First-principles data

* BaCaAg2P2 (space group P-3m1): HSE06+SOC intrinsic charge-carrier density (ni, 300 K) 3e+14 cm^-3, intrinsic charge-carrier density (ni, 600 K) 2.1e+17 cm^-3, intrinsic charge-carrier density (ni, 900 K) 2.6e+18 cm^-3
* S2 Sb1 (space group C2/m): r2SCAN+SOC (remark: The undoped crystal's own electrons and holes change the coefficient by 10 μV/K or more up to 10¹⁹ per cm³ at 900 K, and the second set's often at heavier doping and lower temperature too. Those values hang on the gap, and on giving electrons and holes the same relaxation time. r2SCAN usually makes a gap too narrow. HSE06 gives these bands a gap of 1.34 eV) intrinsic charge-carrier density (ni, 600 K) 1.5e+16 cm^-3, intrinsic charge-carrier density (ni, 900 K) 7.2e+17 cm^-3